DFT results

Pd3Ni3Ge2Si (P-62m)
functional: SevenNet-0 (machine-learned potential)
remark: doubtful: it relaxed to a cell whose proportions differ from the given one's by over 8%
lowest optical phonon at the zone centre (negative if imaginary): 89.53 cm⁻¹

Zr4Te3Se (Pm)
functional: r²SCAN
transverse speed of sound in a polycrystal: 2.641 km/s
elastic Debye temperature: 304.4 K

MnPdNiGa (I-4m2, #119)
functional: PET-OMat-S (machine-learned potential)
bulk modulus: 136 GPa

SrNi10Au2B6 (P1), far pair
functional: HSE06
density of states within about 0.4 eV of the Fermi level: 0.300 states/eV per atom

Fe4Pd3Pt2 (Imm2, #44)
functional: HISS
remark: doubtful: the cells may differ in a second way, such as a distortion that only some of them made, so their differences needn't come from the stated change
largest spin moment on one atom: 3.651 μB

ScTi2Ru3 (P4/mmm, #123), neutral V(Ru) (next to 6 Ru and 8 Ti), supercell size: 54 atoms, reference: pure elements
functional: optB88-vdW
remark: doubtful: it includes the strain energy of another functional's geometry
formation energy: 2.60 eV

Ba2Cd2SeS3O16 (P1, #1)
functional: HSE06
theoretical band gap: 5.77 eV

La4Ni6Pt2SiGe7 (I-42m, #121)
functional: PBEsol
formation energy: -0.82 eV/atom

Co2NiAl3 (P4/mmm, #123), neutral N(i), supercell size: 24 atoms, reference: pure elements
functional: r²SCAN
formation energy: 1.74 eV

BaMg2Ag2Ga2 (R-3m, #166), (10-11) surface, film 7.8 angstroms in thickness
functional: optPBE-vdW
remark: doubtful: it includes the strain energy of another functional's geometry
surface energy: 0.85 J/m2

SrI2 (R-3m, #166), ultrathin sheet, 3L
functional: MACE-MPA-0+D3(BJ) (machine-learned potential)
cleavage energy: 0.17 J/m2

Ti8C2N (C2/m, #12)
functional: PBEsol
density of states within about 0.4 eV of the Fermi level: 0.909 states/eV per atom

NbV2Ga2 (P4/mbm), neutral Ga vacancy, 30-atom cell
functional: r²SCAN
mean outward shift of the defect site's first shell of neighbours: -0.046 Å
largest shift of a host atom: 0.128 Å

Ni2GaS3 (Cc, #9), (010) surface, film 10.8 angstroms in thickness
functional: PBEsol
theoretical band gap: 0.00 eV

VFe4Al3 (P4/mmm), In substituting for Al (site 2 of 2), 1 in 12
functional: r²SCAN
remark: doubtful
net spin moment of the cell: 11.27 μB

Rb2ReBr6 (Fm-3m, #225)
functional: r2SCAN+rVV10
remark: not the ground state
largest spin moment on one atom: 2.203 μB

Ba2AgZn3Sb4 (P-4m2, #115), Sn(Sb) (site 1 of 3), Sn doping level: 25%
functional: PBEsol
density of states within about 0.4 eV of the Fermi level: 0.237 states/eV per atom

NaO (Immm, #71), (010) surface, film 14.5 angstroms in thickness
functional: r2SCAN+rVV10
ionization potential: 4.04 eV

NiSiO3 (C2/c, #15), neutral V(Ni) (4-fold site), supercell size: 40 atoms
functional: r2SCAN+rVV10
theoretical gap between filled and empty levels: 0.183 eV

La2AgCu (Pmn21)
functional: r2SCAN+SOC
density of states within about 0.2 eV of the Fermi level: 0.666 states/eV per atom

Ta4Mo3 (C2/m, #12), (100) surface, film 5.1 angstroms in thickness
functional: PBEsol
density of states within about 0.2 eV of the Fermi level: 1.095 states/eV per atom

wolframite-type ScTaO4 (P2/c, #13)
functional: DD-RSH-CAM
theoretical widest gap near the Fermi level: 7.124 eV
theoretical gap between filled and empty levels: 7.124 eV

VPO5, ultrathin sheet
functional: PBEsol
electron affinity: 6.00 eV

Hf2TiSe4Te2 (C2/m, #12)
functional: HSE06+D3(BJ)
density of states within about 0.2 eV of the Fermi level: 0.124 states/eV per atom

Mg3BN3 (P4/mmm, #123), neutral V(B), supercell size: 56 atoms, reference: pure elements
functional: BEEF-vdW
remark: doubtful: it includes the strain energy of another functional's geometry
formation energy: 4.76 eV

InGa3Te3Se (P3m1, #156), Bi(Se), on 1 of 4 sublattice sites
functional: CAM-B3LYP
theoretical widest gap near the Fermi level: 1.535 eV
theoretical gap between filled and empty levels: 0.000 eV

HfPt2S3Se3 (Cm, #8), ultrathin sheet, 3L
functional: rVV10
electron effective mass: 0.67 m_e

SrCo2GeP (I4mm, #107), (100) surface, film 5.7 angstroms in thickness
functional: PBEsol
density of states within about 0.2 eV of the Fermi level: 0.786 states/eV per atom

MgHfZrAg (P4mm, #99), (110) surface, film 4.5 angstroms in thickness
functional: mTASK
density of states within about 0.2 eV of the Fermi level: 0.545 states/eV per atom

Ti3In2 (R-3m, #166), (0001) surface, film 14.6 angstroms in thickness
functional: PBEsol+DMFT
largest lasting moment of a d shell in the paramagnet: 0.502 μB
largest instantaneous moment of a d shell: 1.775 μB
mass enhancement of the quasiparticles: 1.394

Mg2Y2Cu (Ibam, #72), (010) surface, film 13.5 angstroms in thickness
functional: r²SCAN
theoretical band gap: 0.00 eV

Te2Se (R3m), neutral Se-on-Te antisite (3-fold site), 48-atom cell, Te-rich
functional: rVV10
formation energy: -0.25 eV